- hydroxylated wurtzite ZnO(10-10) slab bearing 3.0 terminal OH groups, 3.0 bridging OH groups and 3.0 H2O molecules per square nanometer, band of the wag of OH2 bonded to Zn (mixed with the rock of OH2 bonded to Zn; 4 modes per cell), 1.3 nm² supercell: r²SCAN+rVV10 (remark: not checked against measurements) out-of-plane IR intensity per cell 240 km/mol
- SiO2 on the polar faces of 4H-SiC (model 4), C atom (bonded to 3 Si at 1.79 to 1.80 Å; 2.0 Å from the defect's centre; 3.1 Å into the 4H-SiC from the interface at the C face (000-1) of 4H-SiC) at a Si vacancy (charge -2; spin moment 2 μB; 3.9 Å into the 4H-SiC from the interface at the C face (000-1) of 4H-SiC) in a stack: HSE06 ΔSCF (remark: atoms' shifts narrowly missed their lab check; one small model of the interface; the mean of any spin-split line) C 1s core-level shift relative to the mean binding energy inside defect-free 4H-SiC -2.47 eV
- C [Fd-3m], Pd migration by the interstitial mechanism, path: the lowest for long-range travel, charge 0: HSE06 (remark: the same calculation in r2SCAN missed its lab check) minimum eigenvalue of ΔPij = Pij(saddle) − ⟨Pij(ground state)⟩, averaged over orientations, P being the elastic dipole tensor (positive for expansion) -37.8 eV, ΔP2 (ΔP1 ≤ ΔP2 ≤ ΔP3), principal values of the saddle-point elastic dipole minus the orientation-averaged ground-state dipole, positive = expansive -5.3 eV, max. principal value of the migration dipole tensor, transition state minus orientational average of the ground state (> 0 for expansion) 43.9 eV
- first intermediate in the H3PO4-assisted hydrolysis of the Si-N bond of the silicon nitride cluster model Si(NH2)F2-N(SiH3)2 in aqueous solution, 3 further explicit waters, etchant at 1 mol/L, associative path; at this point: adduct: B3LYP-D4/C-PCM Si–N(leaving group) distance 1.738 Å, interatomic distance between Si and O in the new bond 1.708 Å, angle between the newly bound group and the leaving group at the reaction center 118 deg
- decomposition of chemisorbed or physisorbed CH3CHCH to surface-bound CH3CCH and H on Al/Sc-terminated Al3Sc(111): optB88-vdW//rev-vdW-DF2 (remark: the same calculation in rev-vdW-DF2 missed its lab check) forward barrier Ea,fwd, referenced to the adsorbed reactant 0.46 eV
- CH3OH on Al/Ni-terminated NiAl(110): detailed balance with unit sticking on optB88-vdW//rev-vdW-DF2 (remark: the same calculation in rev-vdW-DF2 missed its lab check on binding energies) log₁₀ of the desorption rate coefficient in s⁻¹ at 200 °C 8.5, log₁₀ of the desorption rate coefficient in s⁻¹ at 300 °C 9.7, log₁₀ of the desorption rate coefficient in s⁻¹ at 400 °C 10.6
- Ru(C2H4)(CO)2 → Ru(C2H4)(CO) + CO (gas phase): PBE0-D3(BJ)//ωB97X-D3(BJ) (remark: not checked against measurements; a ground state's spin is unsure) BDE(0 K) 2.03 eV
- orthorhombic nickel monosilicide [Pnma, orthorhombic], boron trapped by the silicon vacancy, boron with 6 Ni and 2 Si in its coordination shell: r²SCAN B Bader charge -0.13 e, B Bader volume 9.2 Å³
- 2H-WSe2 [P63/mmc], Li on W's site: r²SCAN+rVV10 with HSE06 band edges (remark: a lower state may be missing) zero-phonon line energy E_ZPL for capture of a hole by the defect with charge -2 0.97 eV, Franck-Condon shift dFC for capture of a hole by a center of charge -2 0.07 eV, emission linewidth at 300 K for hole capture by the -2 charge state 0.14 eV
- free-standing (001) slab of monoclinic (P21/c) HfO2 with 6 cation layers, 2×1 cell, bare, doped with 1 La for Hf and 1 interstitial H per 53 Å² cell, dopants in the middle layers: r²SCAN+rVV10 (remark: not checked against measurements) mean La ECoN 6.5, average length of the bonds formed by lanthanum 2.367 Å, average Bader charge on the lanthanum atoms 2.17 e, shortest La–H distance 3.03 Å, average change in bond vectors far from the dopants 0.07 Å
- isolated neutral Cl–Sr atom pair, head-on approach along the lowest potential curve found, at the stated c.m. energy: scalar-relativistic LDA (remark: not checked against measurements) distance of closest approach r0 at E = 1 eV 1.833 Å, distance of closest approach r0 at E = 3 eV 1.763 Å, distance of closest approach r0 at E = 10 eV 1.601 Å, distance of closest approach r0 at E = 30 eV 1.362 Å, distance of closest approach r0 at E = 100 eV 1.056 Å, distance of closest approach r0 at E = 300 eV 0.790 Å
- single Ni atom on free-standing monolayer 1H-WS2 with one S of the top layer substituted by O: RPBE on r²SCAN+rVV10 geometries (remark: not checked against measurements) crossing barrier from the upper face to the lower face, with the landed adatom as initial state 4.35 eV, activation energy for passing through the sheet from below, starting from the landing site 4.89 eV
- decomposition of chemisorbed or physisorbed NH2 to surface-bound NH and H on Al/Rh-terminated RhAl(110): r²SCAN+rVV10//rev-vdW-DF2 (remark: the same calculation in rev-vdW-DF2 missed its lab check) forward barrier Ea,fwd, referenced to the adsorbed reactant 0.99 eV
- elementary step SiHCl3* + * → SiHCl2* + Cl* on C54-TiSi2(111) with Si termination: harmonic transition-state theory on optB88-vdW//rev-vdW-DF2 (remark: the same calculation in rev-vdW-DF2 missed its lab check on barriers; an adsorbed state has a lower form, perhaps behind a barrier; a pose with a barely broken bond is lower; a lower path, on which other bonds change too, may exist) lg(k_fwd/s⁻¹) at 200 °C 4.8, lg(k_fwd/s⁻¹) at 300 °C 6.1, lg(k_fwd/s⁻¹) at 400 °C 6.9
- the gas-phase dissociation CF3CH2OCF2CHF2⁻ (in loosely held pieces) → CHF2CF2OCH2 + CF3⁻, parent molecule: 1,1,2,2-tetrafluoroethyl 2,2,2-trifluoroethyl ether: ωB97M-V//ωB97X-D3(BJ) (remark: not checked against measurements) ΔE_diss(0 K) 3.11 eV
- W at the Σ17 (530)[001] symmetric tilt boundary in bcc Mo, one segregated atom for every 0.87 nm² of boundary: r²SCAN (remark: this method missed its lab check) impurity segregation energy from substitutional solution in bulk molybdenum, energetically most favourable site (negative if bound) 0.03 eV
- gaseous ZnEt(OiPr), name: ethyl(isopropoxo)zinc: r²SCAN-D4//ωB97X-D3(BJ) (remark: not checked against measurements) ionisation energy (vertical) 8.74 eV, adiabatic ionisation potential (AIP) 8.52 eV
- a-Al2O3 (7.2 OH/nm²), reaction O-H* + AlMe2(OiPr) → O-AlMe2* + iPrOH (AlMe2(OiPr) = isopropoxodimethylaluminium) at a full inhibitor layer of bis(dimethylamino)dimethylsilane (bound by SiMe2(NMe2)2 + H* → SiC4H12N* + C2H7N; 1.8 per nm²), surface cell area 1.11 nm², p = 10 Pa: transition-state theory on rev-vdW-DF2//r²SCAN+rVV10 (remark: not checked against measurements; one patch of a glass that a learned potential made; the slab has a lower form; with estimated vibrations) log10 of the rate constant from the adsorbed state in s⁻¹ at 250 °C 1.1
- adsorbed NH3 + adsorbed Cl → adsorbed NH2 + adsorbed HCl on Si-terminated NbSi2(10-12): rev-vdW-DF2 d(N–H) at the transition state for the bond being cleaved 1.64 Å, H-Cl bond length in the transition state (forming bond) 1.39 Å, imaginary frequency of the transition state (magnitude, rigid slab) 139 cm⁻¹, net Bader charge of the adsorbate at the transition state -0.76 e, change in forward activation energy on including zero-point energy -0.17 eV
- alpha-quartz SiO2 [P3221], interstitial H, with the pure elements as reservoirs: r²SCAN with HSE06 band edges (remark: not checked against measurements) defect formation energy E^f for a mid-gap Fermi level 1.06 eV, most stable charge state with the Fermi level at midgap 1 e
- gas-phase dissociative ionization e⁻ + MoO2Cl2(SMe2) → MoOCl2(SMe2)⁺ + O + 2 e⁻: B2GP-PLYP-D3(BJ)//ωB97X-D3(BJ) (remark: not checked against measurements) Eth (thermochemical, 0 K) 12.93 eV
- Mo2N(001) slab (β phase, Mo/N termination) with MoO2Br2 adsorbed: rev-vdW-DF2 change in zero-point energy upon adsorption 0.03 eV, q_ads (Bader) -1.50 e, adsorption-induced work function change at a coverage of one adsorbate per 1.08 nm² 0.50 eV, highest harmonic vibrational frequency of the adsorbate 697 cm⁻¹
- cubic silicon [Fd-3m, cubic], relaxed [100] tensile loading at a fixed hydrostatic pressure of −2 GPa, stress and strain measured from equilibrium at that pressure: r²SCAN ε_trans along [010] at ε_axial = +15% -2.4 %, ε_trans along [010] at ε_axial = +17.5% -2.6 %, ε_trans along [010] at ε_axial = +20% -2.7 %, ε_trans along [010] at ε_axial = +22.5% -2.8 %, ε_trans along [010] at ε_axial = +25% -3.0 %, ε_trans along [010] at ε_axial = +27.5% -3.4 %
- decomposition of chemisorbed or physisorbed CH2CH to surface-bound C2H2 and H on Al/Ir-terminated IrAl(110): RPBE//rev-vdW-DF2 forward barrier Ea,fwd, referenced to the adsorbed reactant 0.58 eV
- perovskite SrTiO3 with 1 Sc for Ti and 1 Ta for Ti in 4 formula units, lowest arrangement found, stress-free, space group P1, pseudocubic axes a ≤ b ≤ c, single domain at 0 K and fixed strain: LDA (remark: the same calculation in r2SCAN+rVV10 missed its lab check; a very soft mode makes the permittivity uncertain along one axis; functionals disagree over twofold along one direction; functionals disagree on how polar it is; the cell is polar, so this may be a frozen ferroelectric's response; omits the quantum motion that keeps real SrTiO3 non-polar) smallest principal component of the static permittivity tensor 64.7, second-largest principal static dielectric constant 212, largest eigenvalue of the static dielectric tensor 311
- a shorted capacitor of tetragonal (P4mm) PbTiO3 (001) between Pt(001) electrodes, 17 cation planes thick, ending in PbO, fcc Pt strained to fit the film, abrupt single-domain model, with Ca in place of all the outermost cations at its top interface, polarized toward the top interface: TASK on r²SCAN+rVV10 geometries (remark: the same calculation in HSE06 missed its lab check; carriers spilled into the film in r2SCAN+rVV10, so barriers and fields reflect a pinned band edge, not the interface) n-type SBH (polarization away from the interface) 1.28 eV, conduction-band offset from the electrode Fermi level (P toward the interface) -0.36 eV, Φp (P pointing away from the interface) 1.18 eV, hole Schottky barrier height with polarization pointing toward the interface 2.82 eV
- amorphous In-Zn oxide (In:Zn = 2:1), O atom (of a hydroxyl; neighbours Zn at 2.14 Å (which has 5 O), In at 2.17 Å (6 O), In at 2.22 Å (6 O); H at 0.980 Å; 0.98 Å from the defect) at interstitial H (charge +1; as a hydroxyl; nearest metals In at 2.6 Å, In at 2.6 Å, Zn at 2.7 Å, Zn at 2.8 Å and Zn at 3.0 Å): r²SCAN ΔSCF (remark: a learned potential made the glass; includes a lasting rearrangement of the glass; without the cell's charged background, about 0.2 eV higher per unit of positive charge) core-electron binding energy shift ΔCEBE of O 1s from the O mean in the defect-free film 1.87 eV
- isolated neutral C–Ta atom pair, spin-polarized (unrestricted), lowest state found: scalar-relativistic r²SCAN expectation value of the total spin-squared operator S² at r = 0.5 Å 0.75, expectation value of the total spin-squared operator S² at r = 0.6 Å 3.76, expectation value of the total spin-squared operator S² at r = 0.7 Å 3.76, expectation value of the total spin-squared operator S² at r = 0.8 Å 3.76, expectation value of the total spin-squared operator S² at r = 0.9 Å 3.75, expectation value of the total spin-squared operator S² at r = 1 Å 3.75
- amorphous mixed oxide of indium, gallium and zinc in the atomic proportions 4:2:3, O atom (bonded to 1 Ga and 2 Zn; 3.87 Å from the defect) at interstitial H (charge -1; as H on metal; nearest metals Ga at 1.8 Å, In at 1.8 Å, Zn at 2.5 Å, In at 2.8 Å and Ga at 2.8 Å): HSE06 on r²SCAN geometries (remark: such values missed their lab check; a learned potential made the glass; usually not the lowest form at this charge) oxygen-17 quadrupolar coupling C_Q 4.94 MHz
- interstitial C in an Mo(110)-electroded amorphous SiO2 stack with an areal O excess of 1.8 nm⁻², outer atomic plane of the electrode at interface 1, 8.9·10¹³ per square centimeter: LAK (remark: one site in one model) QTAIM atomic charge of C -1.53 e
- full-Heusler Au2ScAl, at the r2SCAN equilibrium geometry: HSE06 + Boltzmann transport with a constant mean free path (remark: the same calculation in r2SCAN missed its lab check) ordinary Hall coefficient for ωcτ ≪ 1 at 295 K (RH < 0 for electrons) 1.47 ×10⁻¹⁰ m³/C
- Mg-doped polar orthorhombic ZrO2 (Pca2₁) with Mg on 3.12% of cation sites and charge-compensating vacancies on 1.56% of O sites, (001) layer under equibiaxial strain of -2%, one Zr31MgO63 special quasi-random cell, domain-wall-free polarization reversal through the tetragonal phase: LDA (remark: not checked against measurements) barrier height for polarization switching 25.5 meV per formula unit, end-point energy difference of the switching path (final minus initial) at fixed dopant arrangement 9.1 meV per formula unit, Ps along c (ΔP/2) 56.4 μC/cm2